DFT results

Crystal  Case  Theory  Remark  O 1s binding energy shift in the initial-state approximation, relative to the O mean in the pristine film [eV]  Initial-state O 1s core-level binding energy shift relative to the same atom in the defect-free structure [eV]
InGaZnO4 in the amorphous phase  O atom (bonded to 1 In, 1 Ga and 1 Zn; 3.22 Å from the defect) at an O vacancy (charge +2; the missing O was bonded to 1 In, 1 Ga and 1 Zn; nearest metals In at 2.2 Å, Ga at 2.4 Å, Zn at 2.7 Å, Zn at 2.8 Å and In at 3.2 Å)  DFT-r2SCAN  not checked against measurements; a learned potential made the glass; without the cell's charged background, about 0.2 eV higher per unit of positive charge; with the core hole its sign may differ  -0.19  0.05